When Y2Bi2O [C2/m] is calculated with r²SCAN+rVV10, the E_form is -1.9 eV atom⁻¹.

When Sc2NbGe2 [No. 127] is calculated with r²SCAN, the E_form is -0.7 eV atom⁻¹.

When MgCr4S8 [No. 166] is calculated with r²SCAN, the E_form is -1.0 eV atom⁻¹.

We ran r²SCAN on Sr4Cu [No. 87] and found that its E_form is 0.1 eV atom⁻¹.

When C20H14MnO10 [No. 2] is calculated with r²SCAN+rVV10, the E_form is -0.5 eV atom⁻¹.

We ran r²SCAN on Nb14WFe [No. 65] and found that its E_form is 0.0 eV atom⁻¹.

When BaSrYSbO6 [No. 216] is calculated with r²SCAN, the E_form is -2.9 eV atom⁻¹.

When VCo6Zn5 [Cmmm] is calculated with r²SCAN, the E_form is 0.0 eV atom⁻¹.

We ran r²SCAN+rVV10 on La2SnSb4 [No. 115] and found that its E_form is -0.8 eV atom⁻¹.

We ran r²SCAN+rVV10 on Ca3BN2I3 [R32] and found that its E_form is -1.6 eV atom⁻¹.

We ran r²SCAN+rVV10 on MnSn3Se4 [No. 65] and found that its E_form is -0.5 eV atom⁻¹.

We ran r²SCAN on Sc4BBr3Cl2 [No. 12] and found that its E_form is -1.7 eV atom⁻¹.

When HgTi2Se4 [No. 12] is calculated with r²SCAN+rVV10, the E_form is -1.0 eV atom⁻¹.

We ran r²SCAN+U on CoVO4 [No. 12] and found that its E_form is -1.8 eV atom⁻¹.

We ran r²SCAN+U on Rb3Ba2PuO6 [C2/m] and found that its E_form is -2.5 eV atom⁻¹.

We ran r²SCAN on Y13In2 [No. 2] and found that its E_form is -0.1 eV atom⁻¹.